Simulation summary

- Ca3AsBiO7 [I4mm]: WC DOS within ~0.4 eV of EF 0.119 states/eV per atom
- orthorhombic zirconium tantalum silicide ZrTaSi [Pnma]: WC DOS within ~0.4 eV of EF 0.550 states/eV per atom
- WTaS4 [P21/m], at 6 GPa: PBE+D3(BJ) DOS within ~0.4 eV of EF 0.325 states/eV per atom
- spinel mercury thiochromite: DFT-LDA DOS within ~0.4 eV of EF 0.246 states/eV per atom, spin polarization near EF 81.00 %, largest atomic spin magnetic moment 2.926 Bohr magnetons [measured: ordered moment = 2.71 μB (for Cr, 4.2 K)]
- trigonal ordered Hf0.2Ti0.8Se2 [P-3m1]: LDA (VWN) DOS within ~0.4 eV of EF 0.314 states/eV per atom
- NbW2TaSe8 [P3m1]: DFT (PBEsol) DOS within ~0.4 eV of EF 0.371 states/eV per atom
- orthorhombic TiTaNbAl9 intermetallic [Fmm2], +4.5% shear strain between [001] and [010]: WC DOS within ~0.4 eV of EF 0.272 states/eV per atom
- trigonal ordered PtS1.4Se0.6 [P3m1], P3m1 order with 20% unlike pairs: DFT (PBE) DOS within ~0.4 eV of EF 0.160 states/eV per atom
- rhombohedral TiB12C2 [R-3m]: optB86b-vdW (remark: doubtful: the average over energy may be far from the value at the Fermi level itself, and can even change the other way) DOS within ~0.4 eV of EF 0.267 states/eV per atom
- monoclinic hafnium titanium nitride Hf2TiN3 [C2/m]: DFT (PBE) DOS within ~0.4 eV of EF 0.365 states/eV per atom
- rhombohedral manganese iron telluride Mn2FeTe3 [R32]: DFT (PBEsol) DOS within ~0.4 eV of EF 1.023 states/eV per atom, spin polarization near EF -42.17 %, largest atomic spin magnetic moment 3.576 Bohr magnetons
- tetragonal NbNi9Ga2 intermetallic [P4/mmm], -2% biaxial strain in the (001) plane: PW91 (remark: doubtful: the average over energy may be far from the value at the Fermi level itself, and can even change the other way) DOS within ~0.4 eV of EF 0.535 states/eV per atom
- orthorhombic hafnium tungsten titanium oxide HfWTi2O8 [C222], +1% biaxial strain in the (001) plane: revPBE DOS within ~0.4 eV of EF 0.450 states/eV per atom, spin polarization near EF 68.21 %, largest atomic spin magnetic moment 0.675 Bohr magnetons
- monoclinic Ta4Co6RhCu intermetallic [Cm]: DFT (r2SCAN) DOS within ~0.4 eV of EF 1.068 states/eV per atom, spin polarization near EF -9.23 %, largest atomic spin magnetic moment 1.645 Bohr magnetons
- TaNbC2 [Imm2]: DFT-LDA DOS within ~0.4 eV of EF 0.742 states/eV per atom
- orthorhombic CoAuAg2 intermetallic [Pmm2], spins alternating (001) planes: DFT (PBEsol) DOS within ~0.4 eV of EF 0.925 states/eV per atom, largest atomic spin magnetic moment 1.744 Bohr magnetons, energy difference ΔE relative to the calculation started from ferromagnetic (FM) order 12.74 meV per Co atom